Calculations on the (10-10) surface of UPd2Al3 [P6/mmm] with r²SCAN yield a surface energy of 1.5 J/m2.

With RPBE, we obtain for NaCl-type thorium monosulphide(100) (remark: on (100), next to Th) a barrier to splitting gaseous H2 in RPBE of 0.376 eV and a transition-state energy for splitting H2 in RPBE of 0.38 eV.

With r²SCAN, we obtain for the (510) surface of Ti3Al7 [C2/m] a work function of 4.4 eV.

Calculations on Be2PtTa2 [#127] with r²SCAN yield a volume of 13 Å³/atom.